First-principles data

Compound	Case	Theory	Remark	Result
trimethyl(pyrrolidino)silane adsorbed on TiN(111), with a full layer of O in the places of the next N	coverage 1.08 per nm², intact	vdW-DF2	not checked against measurements; an idealized termination; a bond of the surface opens	adsorption energy E_ads (negative = exothermic) -1.85 eV
CO₂ on O-precovered Rh(111) (6.0 O/nm²)	1.01 nm² cell	rev-vdW-DF2	this method missed its lab check on clean surfaces	E_ads (negative if bound) -0.28 eV; weakening of adsorption relative to the clean surface (positive if weaker) -0.11 eV
Cr(CO)6 adsorbed on hydroxylated α-Al2O3(0001), with 15.3 bridging OH per nm²	coverage 0.73 per nm², intact	ωB97M-V//r2SCAN+rVV10	not checked against measurements	adsorption energy E_ads (negative = exothermic) -0.47 eV
HCl on 1 ML H-capped Si(111) (one H atop each top Si)	coverage 0.87 per nm², intact	ωB97M-V//r2SCAN+rVV10	not checked against measurements	adsorption energy E_ads (negative = exothermic) -0.12 eV